Computed values

scission by aqueous HF2⁻ of the Ta–N bond in a TaO(OH)2-NHTaO(OH)2 cluster modeling the oxidized surface of tantalum nitride, 3 further explicit waters, etchant at 1 mol/L, a path on which the metal first binds the new group
functional: ωB97M-V/SMD//B3LYP-D4
remark: this method missed its lab check; includes the metal's uptake of water; the metal may hold too few waters; forms with a further bridge, which can be much lower, were left out
ΔG of TS1 for Ta-F bond formation at 25 °C with respect to the separate reactants: -96.3 kJ/mol
Gibbs free energy at 25 °C of intermediate Int1 (after the metal binds a new ligand other than water, before bond cleavage) referenced to the infinitely separated reactants: -159.8 kJ/mol
free energy of the Ta–F bond-forming/H-transfer transition state TS2 at 25 °C relative to the reactants at infinite separation: -121.9 kJ/mol
ΔG(separated reactants → Int2) at 25 °C, with the bond still intact and a new ligand other than water on the metal: -186.0 kJ/mol
ΔG(TS3, Ta–N cleavage) vs. separated reactants at 25 °C: -140.1 kJ/mol

the aqueous cleavage of the Si-O bond of SiH(GeH3)2-OH (a cluster model of SiGe) by water, 3 further explicit waters, in pure water, associative path
functional: r2SCAN-D4/SMD//B3LYP-D4
remark: this method missed its lab check; in ωB97M-V/SMD it lies below a neighboring minimum, so is no barrier from that side
Gibbs free energy of the first transition state (Si-O bond formation and 2 H transfers) relative to the separated reactants at 25 °C: 67.9 kJ/mol
ΔG(separated reactants → TS2) for Si–O bond cleavage with 2 transfers of H at 25 °C: 68.2 kJ/mol